Simulation summary

CuLi<sub>6</sub>B<sub>4</sub>O<sub>10</sub> (space group No. 1), neutral vacancy on the lithium sublattice (V<sub>Li</sub>) (site 6 of 6), 42-atom cell, from the pure elements
functional: PBEsol
defect formation energy: 2.6 eV

ordered Ga<sub>0.5</sub>Al<sub>0.5</sub>BP<sub>2</sub> (space group No. 8), neutral vacancy on the phosphorus sublattice (V<sub>P</sub>) (site 3 of 4), 32-atom cell, from the pure elements
functional: r2SCAN
defect formation energy: 4.3 eV

Pt<sub>3</sub>Nb (space group No. 139), neutral boron interstitial (B<sub>i</sub>), 36-atom cell, Pt-rich
functional: PET-OMat-S (machine-learned potential)
defect formation energy: 1.1 eV

In<sub>4</sub>NP<sub>3</sub> (space group No. 156), neutral vacancy on the phosphorus sublattice (V<sub>P</sub>) (site 1 of 3), 32-atom cell, from the pure elements
functional: PBEsol
defect formation energy: 2.0 eV

SnCd<sub>3</sub>Te<sub>4</sub> (space group No. 121), neutral vacancy on the tin sublattice (V<sub>Sn</sub>), 32-atom cell, from the pure elements
functional: HSE06
remark: doubtful: it includes the strain energy of another functional's geometry
defect formation energy: 0.4 eV

Y3Sc2InN6 (space group P-3m1), neutral N vacancy (next to 3 Sc and 3 Y), 48-atom cell, from the pure elements
functional: r2SCAN+D3(BJ)-ATM
defect formation energy: 4.0 eV

In<sub>6</sub>AuSr<sub>2</sub> (space group No. 147), neutral vacancy on the strontium sublattice (V<sub>Sr</sub>), 27-atom cell, from the pure elements
functional: r2SCAN+SOC
remark: doubtful: it includes the strain energy of another functional's geometry
defect formation energy: 2.3 eV

TiAg<sub>3</sub>F<sub>7</sub> (space group No. 160), neutral hydrogen interstitial (H<sub>i</sub>), 33-atom cell, from the pure elements
functional: r2SCAN
defect formation energy: 0.7 eV

Ga3AlSb4 (space group Pm), neutral Sb vacancy (site 2 of 4), 32-atom cell, from the pure elements
functional: PET-MAD-S 1.6+D3(BJ) (machine-learned potential)
defect formation energy: 3.4 eV

Mg4CdZn3O8 (space group P1), neutral Zn vacancy (site 2 of 3), 32-atom cell, from the pure elements
functional: SevenNet-0 (machine-learned potential)
defect formation energy: 5.4 eV

IrRu<sub>2</sub>Si<sub>3</sub> (space group No. 123), neutral vacancy on the iridium sublattice (V<sub>Ir</sub>), 24-atom cell, from the pure elements
functional: HSE06
remark: doubtful: it includes the strain energy of another functional's geometry
defect formation energy: 0.4 eV

TaSc<sub>2</sub>Ba<sub>3</sub>O<sub>9</sub> (space group No. 164), neutral antisite scandium on the barium sublattice (Sc<sub>Ba</sub>) (site 1 of 2), 30-atom cell, from the pure elements
functional: HSE06
remark: doubtful: it includes the strain energy of another functional's geometry
defect formation energy: -2.9 eV

Al<sub>2</sub>CuNiCo (space group No. 156), neutral native cobalt interstitial (Co<sub>i</sub>), 30-atom cell, from the pure elements
functional: r2SCAN+rVV10
remark: doubtful: it includes the strain energy of another functional's geometry
defect formation energy: -1.3 eV

AlIn<sub>3</sub>NP<sub>3</sub> (space group No. 160), neutral vacancy on the phosphorus sublattice (V<sub>P</sub>) (site 2 of 6), 48-atom cell, from the pure elements
functional: PET-OMat-S+D3(BJ) (machine-learned potential)
defect formation energy: 3.4 eV

NiIr<sub>9</sub>Ti<sub>2</sub> (space group No. 123), neutral antisite iridium on the titanium sublattice (Ir<sub>Ti</sub>), 48-atom cell, from the pure elements
functional: MACE-MPA-0 (machine-learned potential)
defect formation energy: 3.0 eV

Al<sub>2</sub>Cu<sub>9</sub>Sc (space group No. 12), neutral antisite copper on the aluminum sublattice (Cu<sub>Al</sub>), 36-atom cell, from the pure elements
functional: r2SCAN+D3(BJ)-ATM
remark: doubtful: it includes the strain energy of another functional's geometry
defect formation energy: 0.9 eV